Calculations on Ba2Ag2O3 [C2/m] with PBEsol with ACBN0's U's yield a mean ACBN0 U_p of the most electronegative anion of 4.6 eV.